{"formula": "Zn₇CdTe₈", "sg": "P3m1, No. 156", "xc": "r²SCAN", "remark": "without LO-TO splitting", "top zone-centre optical mode [cm-1]": 200}
{"formula": "BiMg₂Ag₃O₆", "sg": "C2/m, No. 12", "xc": "HSE06", "formation energy [eV atom⁻¹]": -1.24}
{"formula": "Rh₂ZrHfAs₂", "sg": "R3m, No. 160", "case": "lattice fixed to that of HfZrRh₂Sb₂", "xc": "LAK", "calculated smallest direct gap [eV]": 0.350}
{"formula": "Al₄PAs₃", "sg": "Pm, No. 6", "xc": "r2SCAN+D3(BJ)", "remark": "doubtful: it includes the strain energy of another functional's geometry", "formation energy [eV atom⁻¹]": -0.63}
{"formula": "SrAg2Te2", "sg": "P-3m1", "xc": "HSE06", "calculated smallest direct gap [eV]": 1.717, "direction-averaged hole mass m_h (harmonic mean) [m₀]": 0.259}
{"formula": "ZnRbAs", "sg": "P6₃/mmc, No. 194", "xc": "GAM", "shear modulus (VRH average) [GPa]": 18.34, "polycrystalline Young's modulus (Hill) [GPa]": 44.29, "elastic stiffness constant C11 [GPa]": 70.59, "elastic stiffness constant C12 [GPa]": 16.94, "elastic stiffness constant C13 [GPa]": 6.16, "elastic stiffness constant C33 [GPa]": 39.55}
{"formula": "wurtzite indium nitride", "sg": "P6₃mc, No. 186", "case": "+3% strain along [11̄00], no Poisson relaxation", "xc": "HSE06", "calculated band gap [eV]": 0.54, "experimental value": "unstrained InN (wurtzite, P63mc): band gap = 0.69 eV (0 K)"}
{"formula": "Sc3Si2", "sg": "P4/mbm", "xc": "r²SCAN", "basal-plane ρ_e-ph at 300 K [μΩ cm]": 50.42, "c-axis ρ_e-ph at 300 K [μΩ cm]": 100.6, "electron-phonon interaction constant lambda": 0.489, "conduction-electron mean free path at 300 K [nm]": 2.845}
{"formula": "CdAg₂SiSe₂Te₂", "sg": "C2, No. 5", "xc": "PBEsol+D3", "remark": "doubtful: it includes the strain energy of another functional's geometry", "formation energy [eV atom⁻¹]": -0.18}
{"formula": "MoZr₂HfN₄", "sg": "P3m1, No. 156", "xc": "rev-vdW-DF2", "near-Fermi-level density of states (DOS, window half-width ≈ 0.2 eV) [states/eV per atom]": 0.566}
{"formula": "Zr₂CO", "sg": "R3̄m, No. 166", "xc": "OFR2", "formation energy [eV atom⁻¹]": -1.94}
{"formula": "Bi₂BaTe₄", "sg": "R3̄m, No. 166", "xc": "r2SCAN+rVV10", "conduction-band effective mass [m₀]": 0.17}